Simulation summary

crystal  space group  case  method  remark  result
splitting of CHCCHCCO* into co-products CHCCHC* and CO* on the (100) face of rhodium  -  -  RPBE//rev-vdW-DF2  not checked against measurements  reaction energy (each species adsorbed separately) -0.80 eV
aqueous cleavage of the Si-O bond of Si(OH)3-OH by OH⁻ with N(CH3)4⁺  -  microsolvated by 3 additional H2O, c(preassociated etchant) = 1 mol/L, associative path  PBE0-D3(BJ)/SMD//B3LYP-D4  this method missed its lab check; the change with temperature is unreliable  log10 of the Eyring rate per bond in s⁻¹ (80 °C, 1 mol/L of preassociated etchant) 4.6
amorphous oxide of In and Ga in the atomic ratio 1:2  -  O atom (bonded to 3 Ga at 1.85 to 1.96 Å), non-defective cell, melt-quench realization 8  r2SCAN  such values missed their lab check; a learned potential made the glass  quadrupole coupling C_Q of ¹⁷O 5.39 MHz; field-gradient asymmetry η 0.36
amorphous oxide with a metal composition of In:Ga:Zn = 1:3:6  -  O atom (bonded to 2 Ga and 1 Zn; 2.97 Å from the defect) at an O vacancy with one H 3.7 Å away (charge -1; as H on metal; the missing O was bonded to 1 Ga and 3 Zn; the metals nearest to the vacant site are Ga at 1.3 Å, Ga at 1.7 Å, Zn at 2.3 Å, Zn at 3.3 Å and Zn at 3.4 Å)  r2SCAN  not checked against measurements; a learned potential made the glass; metals trap two of the electrons, and in HSE06 such forms are almost never as stable as charge +1; without the cell's charged background, about 0.2 eV higher per unit of positive charge; with the core hole its sign may differ  initial-state O 1s binding-energy shift (relative to its element's mean in the defect-free film) -0.24 eV; initial-state O 1s binding-energy shift (relative to the same atom without the defect) -0.07 eV
hydroxylated m-HfO₂(1̄11) surface (OH coverage: 2.3 nm⁻² terminal, 2.3 nm⁻² bridging)  -  band of the C-H stretch of CH3 bonded to Al and Hf (the lower in wavenumber of 2 such; one mode per cell) at the reacting site after the step O-H* + AlMe3 → O-AlMe2* + CH4, 1.3 nm² supercell  rev-vdW-DF2  not checked against measurements; the product may have lower forms  infrared intensity (per cell, field normal to the surface) 9.7 km/mol
the reaction Mo((CH3)3CN)2(N(CH3)2)2* → Mo(CH3C(CH2)(CH3)N)((CH3)3CN)(N(CH3)2)2* + H* on Si-terminated tetragonal MoSi2(112) precovered with 4.8 H per nm²  -  1.65 nm² cell  rev-vdW-DF2  this method missed its lab check on clean surfaces' barriers  activation barrier from the adsorbed reactant 1.82 eV; energy of the transition state relative to the gas-phase reactant -1.03 eV
freestanding (101)-oriented tetragonal Hf₀.₅Zr₀.₅O₂ (P42/nmc) thin film with a thickness of 6 cation layers  -  orientation indexed in a 3.6 × 3.6 × 5.2 Å cell, Hf/Zr plane-by-plane ordering, bare, Be_Hf (1) with V_O (1) per 45 Å² cell, dopants in the middle of the film  LDA on r2SCAN+rVV10 geometries  not checked against measurements; the doped film is only metastable; includes a rearrangement of a face  solution energy (taking up wurtzite BeO and giving off monoclinic HfO2) 2.644 eV per Be; magnitude of the change on doping in the vacuum-level step 0.32 eV
single Cr adatom on monolayer MoSe₂  -  -  r2SCAN+rVV10  -  distance to the nearest Se atom (at its lowest site) 2.57 Å; height above the clean surface's outermost atom (at its lowest site) 1.71 Å; Bader charge (at its lowest site) 0.59 e; magnitude of its Hirshfeld spin moment (at its lowest site) 4.79 μB
CH₃C(CH₂)CH₃(a) → CH₃C(CH)CH₃(a) + H(a) on RuAl(110)-Al/Ru  -  -  harmonic transition-state theory on optB88-vdW//rev-vdW-DF2  the same calculation in rev-vdW-DF2 missed its lab check on barriers  log10 of the forward rate constant in s⁻¹ (200 °C) 10.4; log10 of the forward rate constant in s⁻¹ (300 °C) 10.8; log10 of the forward rate constant in s⁻¹ (400 °C) 11.2; log10 of the backward rate constant in s⁻¹ (300 °C, per site at unit coverages) 9.2; log10 of the reaction probability per collision from the gas (300 °C) 0.0
atomic Si adsorbed on Mo(321) precovered with 5.4 Si per nm²  -  1.11 nm² cell  rev-vdW-DF2  -  shortest bond from adsorbate Si to surface Mo 2.49 Å; shortest bond from adsorbate Si to surface Si 2.56 Å
densified a-SiO₂  -  reaction Si-O + NH3 → Si-NH2 + H-O of one molecule with one Si-O bond, via the lowest-energy TS located among the bonds studied  r2SCAN on r2SCAN+rVV10 geometries  barely checked against measurements; the glass is a bond-switching model; probably about 0.2 eV too low, to judge by coupled cluster on molecules  activation barrier (from the molecule's lowest state beside the bond) 0.87 eV
α-AlF3(01-12) with one added AlF3 unit  -  ligand transfer F* + SnCl4 → Cl* + SnFCl3, which hands Cl to the added Al atom (originally bonded to 5 F), 1.92 nm² cell  HSE06-D3(BJ)//r2SCAN+rVV10  not checked against measurements  adsorption energy before reaction (negative if bound) -1.35 eV; reaction energy (from the separated reactants to the separated products) 0.65 eV; reaction energy (from the separated reactants to the adsorbed products, before desorption) -1.25 eV; desorption energy of the gaseous product 1.90 eV
amorphous oxide of In and Ga in the atomic ratio 1:1  -  O atom (bonded to 2 In and 1 Ga; 3.10 Å from the defect) at an O vacancy holding two H (charge +2; as one H on metal and a hydroxyl; the missing O was bonded to 3 In and 1 Ga; nearest metals In at 2.0 Å, In at 2.2 Å, Ga at 2.4 Å, In at 2.8 Å and In at 3.8 Å)  r2SCAN  such values missed their lab check; a learned potential made the glass  quadrupole coupling C_Q of ¹⁷O 4.67 MHz; field-gradient asymmetry η 0.59
freestanding Hf₀.₅Zr₀.₅O₂ membrane with (010) faces and 6 cation layers, derived from the polar oIII polymorph (Pca2_1)  -  polarization along c, alternating Hf and Zr planes, 1 O per 27 Å² cell on each surface replaced by 2 F each  PBEsol on r2SCAN+rVV10 geometries  not checked against measurements; the bare film is only metastable  energy change from the bare film (per O replaced by 2 F, taking up HF and giving off H2O, negative if favorable) -2.379 eV
(0001)-oriented wurtzite-type Al₀.₆₇Sc₀.₃₃N between Ru(0001) electrodes at zero bias  -  8 cation planes thick, ordered alloy with zigzag chains of the rarer cation, hcp Ru strained to fit the film, abrupt single-domain model, with 1 N added for each outermost cation at its top interface, at the bottom electrode  TASK on r2SCAN+rVV10 geometries  the same calculation in r2SCAN+rVV10 missed its lab check; includes any change in the interface's bonding  change in the electron barrier on polarization switching (pointing away from the electrode minus toward it) -0.05 eV
amorphous Si3N4 with 4.3 NH2 and 4.3 NH per nm²  -  etch step (*N)2SiF2 + HF(g) + HF(g) → (*N)SiF3 + *NH + HF(g) (HF breaking the Si-N back bond, with a second HF as the proton's relay; once the site has reacted with 1 HF; the site also has a dative bond to *NH), at the Si that starts bonded to F at 1.64, F at 1.68, N at 1.86, N at 1.96 and N at 1.96 Å, whose 1.86 Å bond breaks, 1.16 nm² cell  HSE06-D3(BJ)//r2SCAN+rVV10  one patch of a glass that a learned potential made; one site of one small amorphous model; other bonds change too; the saddle covers only a later part of the step; the surface is metastable, as it has a lower form  calculated gap of the thin slab with its surface states (at the transition state) 5.02 eV
Si(100)-(2×1), with one H on each dimer atom  -  one impact of a neutral 5 eV H atom, incident along the normal, aimed at a point 0.1 Å from the highest Si atom, on a line that passes 0.58 Å from H 1.4 Å above the top and 0.10 Å from Si at the top, slab at 0 K, depths below the host's highest atom, negative above it  r2SCAN molecular dynamics  the total energy wasn't well conserved; one trajectory, not a mean  kinetic energy of the slab (at 0.3 fs) 0.00 eV; kinetic energy of the slab (at 2.3 fs) 0.00 eV; kinetic energy of the slab (at 4.4 fs) 0.00 eV; kinetic energy of the slab (at 6.4 fs) 0.03 eV; kinetic energy of the slab (at 8.7 fs) 0.35 eV; kinetic energy of the slab (at 11.5 fs) 1.13 eV
bare Ge(100), with buckled dimers (p(2×2))  -  Cl atom (in Cl3Si; bonded to Si; one of 6 alike) of the adsorbed product of the step Si2Cl6 → SiCl3* + SiCl3* (SiCl3 = trichlorosilyl), coverage 0.78 per nm²  PBEsol ΔSCF on r2SCAN+rVV10 geometries  not checked against measurements; the product may have lower forms  core-level Cl 2p3/2 binding-energy shift (relative to Cl bonded to Si in gaseous Si2Cl6) -2.18 eV
NiSi  Pnma, orthorhombic  random substitution of nickel by titanium, 12.0 defects per 100 lattice sites, i.e. 24% of the Ni sublattice  r2SCAN on PBEsol geometries  the lattice partly rebuilt itself on relaxing; a cell changed shape, which a film might not allow  density of states at the Fermi level 0.42 states/(eV atom)
CN on Al/Co-terminated CoAl(110) in the presence of preadsorbed AlCl (6.6 × 10¹⁴ cm⁻²)  -  0.91 nm² surface supercell  RPBE//rev-vdW-DF2  the same calculation in rev-vdW-DF2 missed its lab check on clean surfaces; an adsorbed state may be short-lived  formation energy (against CH4(g), NH3(g) and H2(g)) 2.55 eV; change in adsorption energy from the clean surface (positive if weaker) 0.32 eV
3C-CSi  -  vacancy–H defect pair (Vac_C–Hᵢ), 3C polytype, charge +1, Cs but nearly C2v symmetry, local vibrational mode: the highest of 2, mainly a stretch of Si-H  r2SCAN  -  share of the mode's kinetic energy (on the defect's H) 0.94; angle of the motion from a ⟨110⟩ direction (for the defect's H) 10 degrees
uncoated rutile-phase TiO₂(110)  -  ordered monolayer of the carboxylic acid C19H38O2 (R-COOH → RCOO* + H*, R = octadecyl, H* on a surface anion)  BEEF-vdW on rev-vdW-DF2 geometries  not checked against measurements; sensitive to the slab's thickness; a small difference, which magnifies errors; at one density or more, not every molecule is bonded to the surface; at one density or more, protons moved, so the layer isn't quite the equation's product  reaction energy per added molecule (on going from 3.49 to 5.23 per nm², negative if favourable) -1.6 eV
V_O–F pair near the Al₂O₃/Al₀.₂₅Ga₀.₇₅N(0001) heterointerface  -  amorphous Al₂O₃ on Al₀.₂₅Ga₀.₇₅N(0001̄) (N face), interface no. 2, 1.1 Å from the interface into the Al₂O₃  HSE06  one site in one model; a nearby site is lower; a lower state of another sort isn't counted; a lower structure may be missing; not checked against measurements  binding energy (positive if bound) relative to interstitial F 5.2 Å into the amorphous Al2O3 (Fermi level at the VBM of Al0.25Ga0.75N) 3.44 eV
α-Al₂O₃  R3̄c, rhombohedral  Te on the O site (TeO), overall spin moment 0 μB when the defect charge is +4, 1 μB when it is +3  HSE06  it has rearranged away from the named sites; one charge is never the lowest (negative U); an unsure charge correction  transition level above valence band (+4/+3) 3.39 eV; transition level below conduction band (+4/+3) 4.72 eV